Compound  Space group  Functional  Shear modulus (Hill average) [GPa]  Young's modulus (Hill average) [GPa]  Poisson's ratio (Hill average)  Longitudinal speed of sound in a polycrystal [km/s]  Transverse speed of sound in a polycrystal [km/s]  Elastic Debye temperature [K]
Co3Ni4Ag  P2/m  SevenNet-0 (machine-learned potential)  61.44  166.0  0.351  5.397  2.586  381.0